Computed values

## amorphous SiO2 with a surface OH density of 4.1 nm⁻², C atom (in C3H9OSi; bonded to 3 H and Si) of the adsorbed product of the step O-H* + SiHMe(OEt)2 → O-SiHMe(OEt)* + EtOH, adsorbed at a surface density of 0.69 × 10¹⁴ per cm²
r2SCAN on r2SCAN+rVV10 geometries results
remark: one small patch, and a learned potential made the glass; the surface is metastable, as it has a lower form; the product may have lower forms
ground-state QTAIM charge of C: -0.71 e
Bader charge on C in the core-hole state, including the charge of the hole: -1.41 e
number of electrons gained by the adsorbate on core-hole formation from Bader analysis, which overestimates the charge transfer: 0.08

## m-HfO2, tantalum–carbon defect pair (Ta_Hf–C_O), charge -1, on the O site with 4 Hf at 2.14 to 2.25 Å, atom: C with 1 Ta at 1.96 Å and 3 Hf at 2.17 to 2.22 Å, part of the defect
r2SCAN results
C Bader charge q (ground state): -1.72 e

## adsorbate-free Al(111), C atom (in C6H5CoO; bonded to O and Co) of the adsorbed product of the step CoCp(CO)2 → Co(C5H5)(CO)* + CO*, adsorbed at a surface density of 0.91 × 10¹⁴ per cm²
r2SCAN on r2SCAN+rVV10 geometries results
remark: the product may have lower forms
ground-state QTAIM charge of C: 0.75 e
Bader charge on C in the core-hole state, including the charge of the hole: 0.04 e
number of electrons gained by the adsorbate on core-hole formation from Bader analysis, which overestimates the charge transfer: 0.86

## bare Co(0001), C atom (bonded to 2 H and 2 C; one of 2 alike) of intact adsorbed tricarbonyl(1,3-cyclohexadiene)ruthenium, coverage 1.19 per nm²
r2SCAN on r2SCAN+rVV10 geometries results
ground-state QTAIM charge of C: 0.03 e